{"compound": "SiCl3I adsorbed on Si-terminated C49-TiSi2(021) (axes a < c < b)", "method": "rev-vdW-DF2", "longest Cl-Si bond length in the adsorbate [Å]": 2.05, "d_Si–I of the adsorbed species [Å]": 2.44}